DFT results

1. a-HfO<sub>2</sub> with 6.7 OH per nm², modified by swapping OH for F at 3.3 per nm², recoil ejection of HfF2 from the surface, kick along the outward normal to the group HfF2 as a whole with ligands that it shared with its neighbours, which has 4 Hf-O and 1 F-Hf bonds to the surface and whose Hf lies 1.91 Å below the highest atom, 1.19 nm² cell at 0 K, one trajectory after a recoil of 13.9 eV, the departing fragment being the kicked atoms with any ligands that hung on them, less any that have broken away: r²SCAN molecular dynamics (remark: may be off, as the trajectory didn't conserve energy well; a learned potential made the glass) restoring force acting on the outgoing fragment, t = 263.28 fs -0.22 eV/Å